{"formula": "monoclinic Sn₂AgLa₂", "sg": "C2/m, #12", "xc": "DFT-r2SCAN", "principal component of the electric field gradient at the silver site [×10²¹ V/m²]": 3.68, "(Vxx − Vyy)/Vzz at the Ag site": 0.65}
{"formula": "monoclinic In₅AgSc₆", "sg": "P2/m, #10", "xc": "DFT-r2SCAN", "principal component of the electric field gradient at the silver site [×10²¹ V/m²]": 1.58, "(Vxx − Vyy)/Vzz at the Ag site": 0.23}
{"formula": "trigonal InYTe₂", "sg": "P3m1, #156", "xc": "r²SCAN+rVV10", "principal component of the electric field gradient at the yttrium site [×10²¹ V/m²]": 0.189, "(Vxx − Vyy)/Vzz at the Y site": 0.00, "principal component of the electric field gradient at the indium site [×10²¹ V/m²]": -5.23, "(Vxx − Vyy)/Vzz at the In site": 0.00, "size of the In NMR quadrupolar coupling CQ [MHz]": 97.7, "highest nuclear quadrupole resonance frequency of indium [MHz]": 16.3}
{"formula": "hexagonal Ti₂ZrB₆", "sg": "P6/mmm, #191", "xc": "DFT-r2SCAN", "principal component of the electric field gradient at the zirconium site [×10²¹ V/m²]": 3.20, "(Vxx − Vyy)/Vzz at the Zr site": 0.00, "size of the Zr NMR quadrupolar coupling CQ [MHz]": 13.6, "highest nuclear quadrupole resonance frequency of zirconium [MHz]": 4.09, "principal component of the electric field gradient at the titanium site [×10²¹ V/m²]": 2.49, "(Vxx − Vyy)/Vzz at the Ti site": 0.00}
{"formula": "monoclinic Sn₂CaF₆", "sg": "C2/c, #15", "xc": "DFT-r2SCAN", "principal component of the electric field gradient at the calcium site [×10²¹ V/m²]": -1.38, "(Vxx − Vyy)/Vzz at the Ca site": 0.76, "size of the Ca NMR quadrupolar coupling CQ [MHz]": 1.36, "highest nuclear quadrupole resonance frequency of calcium [MHz]": 0.274, "principal component of the electric field gradient at the tin site [×10²¹ V/m²]": -19.0, "(Vxx − Vyy)/Vzz at the Sn site": 0.27}
{"formula": "rhombohedral Pd₆LaB", "sg": "R-3m, #166", "xc": "DFT-r2SCAN", "principal component of the electric field gradient at the lanthanum site [×10²¹ V/m²]": 10.5, "(Vxx − Vyy)/Vzz at the La site": 0.00, "size of the La NMR quadrupolar coupling CQ [MHz]": 52.1, "highest nuclear quadrupole resonance frequency of lanthanum [MHz]": 11.2, "principal component of the electric field gradient at the palladium site [×10²¹ V/m²]": 6.26, "(Vxx − Vyy)/Vzz at the Pd site": 0.65}
{"formula": "tetragonal AlRbSi", "sg": "P4/nmm, #129", "xc": "DFT-r2SCAN", "principal component of the electric field gradient at the rubidium site [×10²¹ V/m²]": 2.58, "(Vxx − Vyy)/Vzz at the Rb site": 0.00, "size of the Rb NMR quadrupolar coupling CQ [MHz]": 8.33, "highest nuclear quadrupole resonance frequency of rubidium [MHz]": 4.16, "principal component of the electric field gradient at the aluminum site [×10²¹ V/m²]": -0.41, "(Vxx − Vyy)/Vzz at the Al site": 0.00}
{"formula": "tetragonal Al₂Cu₅Mn", "sg": "P4/mmm, #123", "xc": "DFT-r2SCAN", "principal component of the electric field gradient at the manganese site [×10²¹ V/m²]": -0.63, "(Vxx − Vyy)/Vzz at the Mn site": 0.00, "size of the Mn NMR quadrupolar coupling CQ [MHz]": 4.99, "highest nuclear quadrupole resonance frequency of manganese [MHz]": 1.50}
{"formula": "BaMnO3", "sg": "P63cm", "xc": "r²SCAN+U", "principal component of the electric field gradient at the barium site [×10²¹ V/m²]": 10.3, "(Vxx − Vyy)/Vzz at the Ba site": 0.10, "size of the Ba NMR quadrupolar coupling CQ [MHz]": 58.7, "highest nuclear quadrupole resonance frequency of barium [MHz]": 29.4}
{"formula": "tetragonal GaNi₁₂Hf₃", "sg": "P4/mmm, #123", "xc": "DFT-r2SCAN", "principal component of the electric field gradient at the gallium site [×10²¹ V/m²]": -0.22, "(Vxx − Vyy)/Vzz at the Ga site": 0.00, "size of the Ga NMR quadrupolar coupling CQ [MHz]": 0.897, "highest nuclear quadrupole resonance frequency of gallium [MHz]": 0.449}
{"formula": "tetragonal Ga₂AuSc₅", "sg": "I4/mcm, #140", "xc": "DFT-r2SCAN", "principal component of the electric field gradient at the gallium site [×10²¹ V/m²]": 3.90, "(Vxx − Vyy)/Vzz at the Ga site": 0.77, "size of the Ga NMR quadrupolar coupling CQ [MHz]": 16.1, "highest nuclear quadrupole resonance frequency of gallium [MHz]": 8.81}
{"formula": "rhombohedral BiPt₈Sr₃", "sg": "R3m, #160", "xc": "DFT-r2SCAN", "principal component of the electric field gradient at the bismuth site [×10²¹ V/m²]": 8.67, "(Vxx − Vyy)/Vzz at the Bi site": 0.00, "size of the Bi NMR quadrupolar coupling CQ [MHz]": 88.5, "highest nuclear quadrupole resonance frequency of bismuth [MHz]": 14.7}